DFT results

LAK on r²SCAN geometries predicts that an O atom (bonded to 3 In and 1 Zn; 3.07 Å from the defect) at an O vacancy holding two H (charge 0; as two H on metals; the missing O was bonded to 2 In and 2 Zn; nearest metals Zn at 1.8 Å, Zn at 2.0 Å, In at 2.2 Å, Ga at 3.4 Å and Ga at 3.5 Å) in melt-quenched amorphous InGaZnO4 (quench rate 270 K/ps) (remark: such values missed their lab check; a learned potential made the glass; includes a lasting rearrangement of the glass) has a quadrupole coupling C_Q of ¹⁷O of 2.54 MHz.